compound; system; functional; remark; harmonic wavenumber (intensity-weighted mean) [cm-1]; harmonic wavenumber with D in place of H [cm-1]
(101) surface of α-cristobalite SiO2 with 4.9 Q³ silanols/nm²; "band of the O-H stretch of weakly hydrogen-bonded OH bonded to Si (the higher in wavenumber of 2 such; 2 modes per cell) at the reacting site before the step Zr-O-H* + HfCl4 → Zr-O-HfCl3* + HCl (earlier: ZrCl4 binds at O-H and loses Cl as HCl, then H2O replaces the grafted group's Cl with OH, releasing HCl (three times)), simulation cell of 1.6 nm²"; r2SCAN+rVV10; such values missed their lab check in r2SCAN+rVV10; 3762; 2740